First-principles data

With DFT-r2SCAN, we obtain for HfZr₃Pt₂ (space group P4mm) an interband ε2 (0.5 eV) of 31, an interband ε2 (0.75 eV) of 37, an interband ε2 (1 eV) of 39, an interband ε2 (1.25 eV) of 29, an interband ε2 (1.5 eV) of 31 and an interband ε2 (2 eV) of 30.
Calculations on Pd₃Zn₂Al₂ (space group R3̄m) with DFT-r2SCAN yield a width of hyperbolic range of 0.00 eV and a mean interband ε2 from 800 to 2500 nm of 29.
Calculations on Zn₁₇Ga₂ (space group R3̄m) with DFT-r2SCAN yield a permittivity at 633 nm (ε1) of -38 and a permittivity at 633 nm (ε2) of 32.
Calculations on HgIn₃Br₃ (space group R3̄) with r2SCAN+rVV10 yield a nearest neighbours (In–Br) of 3.00 Å and a nearest neighbours (Hg–In) of 3.17 Å.
Calculations on Ca₂RhIrO₆ (space group C2/m) with DFT-r2SCAN yield a calculated whole band gap of the insulating spin of 2.01 eV.
Calculations on pyrite-type palladium diantimonide with DFT-r2SCAN yield an interband ε2 (3 eV) of 19 and an interband ε2 (5 eV) of 5.7.
Calculations on Y₃Ag (space group P4/mmm) with DFT-r2SCAN yield a plasma frequency of 3.00 eV, a rms Fermi velocity of 3.29 ×10⁵ m/s, a resistivity times mean free path of 22.0 ×10⁻¹⁶ Ω m², a lowest plasma frequency of 2.12 eV, a highest plasma frequency of 3.35 eV and a resistivity times mean free path along best axis of 18.2 ×10⁻¹⁶ Ω m².
Calculations on MgPd₁₅Bi₄ (space group P4/mmm) with DFT-r2SCAN yield a reflectance (450 nm) of 65 %, a reflectance (550 nm) of 66 %, a reflectance (633 nm) of 66 % and a reflectance (650 nm) of 66 %.
With DFT-r2SCAN, we obtain for Mg8PtAg2 (space group C2/m) an elastic constant (C44) of 37.2 GPa, an elastic constant (C55) of 17.7 GPa, an elastic constant (C66) of 22.0 GPa, an elastic constant (C15) of -7.6 GPa, an elastic constant (C25) of -0.2 GPa and an elastic constant (C35) of 6.4 GPa.
With r2SCAN+U, we obtain for NiIrO4 (space group I41md) a states at the Fermi level per eV per atom of its element (Ni 3d) of 0.21, a states at the Fermi level per eV per atom of its element (Ir 5d) of 0.78 and a states at the Fermi level per eV per atom of its element (O 2p) of 0.29.
With DFT-r2SCAN, we obtain for La₃Pt₇B₂ (space group R3̄m) a plasma frequency of 3.26 eV, a rms Fermi velocity of 4.46 ×10⁵ m/s, a resistivity times mean free path of 21.5 ×10⁻¹⁶ Ω m², a lowest plasma frequency of 2.87 eV, a highest plasma frequency of 3.93 eV and a resistivity times mean free path along best axis of 15.7 ×10⁻¹⁶ Ω m².
Calculations on NdRhIn (space group P6̄2m) with DFT-r2SCAN yield a shear modulus of 31.0 GPa, a Young's modulus of 84.1 GPa, a Poisson ratio of 0.36, a density of 8.95 g/cm³, a hydrostatic bulk modulus of 98.4 GPa and a universal anisotropy index of 0.46. In the lab, NdRhIn (P-62m) shows a density of 9.1 g/cm³ (Fe2P type).
Calculations on Ca₃PtZn₃ (space group C2/m) with DFT-r2SCAN yield an electrons per atom (filled shells, Pt 5d) of 9.5, a band centre from the Fermi level (filled shells, Pt 5d) of -3.21 eV, an electrons per atom (filled shells, Zn 3d) of 10 and a band centre from the Fermi level (filled shells, Zn 3d) of -7.36 eV.
With DFT-r2SCAN, we obtain for Ni₃Sn (space group Fm3̄m) an interband ε2 (0.5 eV) of 24, an interband ε2 (0.75 eV) of 22, an interband ε2 (1 eV) of 19, an interband ε2 (1.25 eV) of 15, an interband ε2 (1.5 eV) of 14 and an interband ε2 (2 eV) of 12.
With r2SCAN shifted to the HSE06 gap, we obtain for Rb₄CuSi₂O₇ (space group P1̄) a refractive index at 589 nm (at 35° from c) of 1.55, a refractive index at 589 nm (at 24° from a) of 1.57 and a refractive index at 589 nm (at 49° from b) of 1.64.
With r2SCAN + spin-orbit coupling, we obtain for Li₂HgGa₂Cl₆ (space group P1̄) a valence spin splitting of 0.00 meV, a valence spin splitting coefficient α of 0.00 eV Å, a conduction spin splitting of 0.00 meV and a conduction spin splitting coefficient α of 0.00 eV Å.
Calculations on VOSe (space group P3m1) with r2SCAN+rVV10 yield a field gradient Vzz (V) of 4.86 ×10²¹ V/m², a field gradient's asymmetry (V) of 0.00, a quadrupole coupling size (V) of 6.11 MHz, a highest NQR line (V) of 1.31 MHz, a field gradient Vzz (O) of -0.85 ×10²¹ V/m² and a field gradient's asymmetry (O) of 0.00.
With r2SCAN shifted to the HSE06 gap, we obtain for EuGaTeO₆ (space group P3̄1c) a refractive index at 589 nm (across c) of 1.92 and a refractive index at 589 nm (along c) of 1.94.
With DFT-r2SCAN, we obtain for Zr₈Fe₂Rh (space group C2/m) a mean Bader basin volume (Zr) of 18.1 Å³, a mean Bader basin volume (Fe) of 22.2 Å³ and a mean Bader basin volume (Rh) of 28.8 Å³.
Calculations on C₂₀H₃₀N₁₀P₂PtS₂ (space group P1̄) with r2SCAN+rVV10 yield a nearest neighbours (C–H) of 1.08 Å, a nearest neighbours (C–N) of 1.33 Å, a nearest neighbours (C–S) of 1.74 Å, a nearest neighbours (C–P) of 1.85 Å and a nearest neighbours (Pt–P) of 2.28 Å.
With DFT-r2SCAN, we obtain for Ag₄HgGe₂S₇ (space group Cc) a bulk over shear modulus of 3.58, a longitudinal sound speed of 3.67 km/s, a transverse sound speed of 1.66 km/s, a mean sound speed of 1.87 km/s, a Debye temperature of 196 K and a minimum lattice thermal conductivity of 0.48 W/(m K).
With DFT-r2SCAN, we obtain for BaIr₂GeP (space group I4mm) an absorption of a small sphere in water (400 to 700 nm) of 16 μm²/μm³ and an absorption of a small sphere in water (700 to 1350 nm) of 5.2 μm²/μm³.
With DFT-r2SCAN, we obtain for Rb₃GdSi₂O₇ (space group P6₃/mmc) an other spins edge below the valence band top of 0.00 eV and an other spins edge above the conduction band bottom of 0.03 eV.
Calculations on ScZr₂Al (space group P4/mmm) with DFT-r2SCAN yield a permittivity at 633 nm (ε1) of -7.8 and a permittivity at 633 nm (ε2) of 24.